{"formula": "NiPdLaSb2", "sg": "P4/nmm, no. 129", "xc": "r²SCAN", "DOS near E_F (about ±0.4 eV) [states/eV per atom]": 0.416}
{"formula": "Ga6In2Se7S", "sg": "P3m1, no. 156", "case": "V_Se⁰ center (site 6 of 7), 48-atom host supercell, chemical potentials taken from the elemental phases", "xc": "r²SCAN+D3(BJ)", "formation energy [eV]": 3.3}
{"formula": "CrN2", "sg": "P-6m2, no. 187", "xc": "HSE", "calculated electronic band gap [eV]": 0.5}
{"formula": "ZnAg2Ca3", "sg": "P4/mmm, no. 123", "case": "(101) face, slab thickness = 3.4 Å", "xc": "LDA", "calculated electronic band gap [eV]": 0.0}
{"formula": "AlWTi2", "sg": "Fm-3m, no. 225", "xc": "GGA-PBEsol", "E_f [eV atom⁻¹]": -0.3}
{"formula": "Ta2Se", "sg": "P4/nmm, no. 129", "case": "Ge_Ta center (13-fold site), doped with 12.5% germanium", "xc": "r²SCAN+D3(BJ)", "DOS near E_F (about ±0.4 eV) [states/eV per atom]": 0.488}
{"formula": "Cu2ScO4", "sg": "C2/c, no. 15", "case": "Zr_Sc center, 1 of 4 replaced", "xc": "r²SCAN", "remark": "doubtful: the cells may differ in a second way, such as a distortion that only some of them made, so their differences needn't come from the stated change", "DOS near E_F (about ±0.4 eV) [states/eV per atom]": 0.235}
{"formula": "In3Pt12Mn", "sg": "P4/mmm, no. 123", "case": "V_In⁰ center (site 1 of 2), calculated in a cell of 32 atoms", "xc": "r²SCAN", "DOS near E_F (about ±0.4 eV) [states/eV per atom]": 0.732, "electron spin polarization in an energy window around E_F [%]": 6.93, "M_tot per cell [μB]": 8.68, "maximum atom-resolved spin moment [μB]": 4.016}
{"formula": "Ca5Ge3H", "sg": "I4/mcm, no. 140", "case": "V_Ge⁰ center (9-fold site), calculated in a cell of 36 atoms", "xc": "HSE12s", "DOS near E_F (about ±0.4 eV) [states/eV per atom]": 0.340}
{"formula": "SrAl4O7", "sg": "C2/c", "case": "As substituting for Al (site 1 of 2), 1 in 16", "xc": "HSE", "lattice parameter a [Å]": 12.99, "length of lattice vector b [Å]": 9.119, "c-axis lattice parameter [Å]": 5.562, "doped-site bond distance d_avg, averaged over the 4 nearest neighbours [Å]": 2.001, "relative change in volume per atom [%]": 0.655}
{"formula": "LaSbP2", "sg": "Cm, no. 8", "case": "(010) face, slab thickness = 11.9 Å", "xc": "r²SCAN", "valence band maximum below the vacuum level [eV]": 4.4}
{"formula": "Ta4Pt5Zn", "sg": "P4/mmm", "case": "(101) surface, 8.3 Å film", "xc": "r²SCAN", "vacuum work function [eV]": 4.5}
{"formula": "ZnAgScY", "sg": "F-43m, no. 216", "case": "Hg_Zn center, 1 of 8 replaced", "xc": "OFR2", "DOS near E_F (about ±0.4 eV) [states/eV per atom]": 0.848}
{"formula": "In4Sc2Te3S5", "sg": "Pm, no. 6", "xc": "rev-vdW-DF2", "calculated electronic band gap [eV]": 0.0}
{"formula": "Zr2TeSe", "sg": "Amm2, no. 38", "xc": "PET-OMat-S (machine-learned potential)", "E_f [eV atom⁻¹]": -1.0}
{"formula": "ZrMg", "sg": "P4/nmm, no. 129", "case": "(101) face, slab thickness = 8.7 Å", "xc": "HSE", "vacuum work function [eV]": 3.5}